{"compound": "4H-silicon carbide", "system": "As(Si)-P(C), h site of C, k site of Si, net magnetization 0 μB in the +2 charge state and 1 μB in the +1 charge state, +2 charge state in a metastable structure", "method": "HISS", "remark": "the same atoms are lower as another defect; one charge is never the lowest (negative U); the pair isn't bound at some charges; such values missed their lab check", "vertical absorption energy for exciting an electron from the defect at charge +1 to the conduction band [eV]": 1.57, "vertical emission energy for radiative hole capture at charge state +1 [eV]": 2.11}
{"compound": "H-saturated Si(001)-(2×1) with in-plane strain εxx = εyy = −3.0%", "system": "neutral Bi atom on Si's site, cell area 2.22 nm²", "method": "HSE06-D3(BJ)//r²SCAN+rVV10", "remark": "r2SCAN+rVV10 missed its lab check; a state is metallic, and so sensitive to the k-mesh; its electronic state is in doubt; the dopant has lost some of that site's bonds", "segregation energy from the ninth atomic layer to the top atomic layer (negative if favourable) [eV]": -0.28}